First-principles data

crystal	space group	system	method	result
ZnIr2Hf	Fm-3m	-	HSE06	computed band-gap energy 0.00 eV
Ga4InPAs4	R3m	-	HSEsol	computed band-gap energy 0.94 eV
Al5PBi2Sb2	R3m	under biaxial strain of -0.8% in the (0001) plane	r²SCAN	(0001) out-of-plane strain 0.404 %
Rh	P63/mmc	under biaxial strain of -1% in the (0001) plane	vdW-DF2	electronic DOS in a window of about ±0.2 eV centered on the Fermi energy 1.819 states/eV per atom; ⟨v_F⟩ 3.581 10⁵ m/s; energy difference ΔE with respect to the unstrained lattice 4.061 meV per atom; average in-plane stress (tensile positive) -4.176 GPa
W2NbVC2	Pm	same cell size and shape as TaNbW2C2	HSE06	computed band-gap energy 0.00 eV
ZrTaFeAl3	R3m	-	AM05	mean atomic volume 15.4 Å^3/atom
Al2Nb	P6/mmm	-	HSE06	electronic DOS in a window of about ±0.4 eV centered on the Fermi energy 0.538 states/eV per atom
PbCd2ZnSe4	Pm	-	HSE06	ΔE_f -0.65 eV atom⁻¹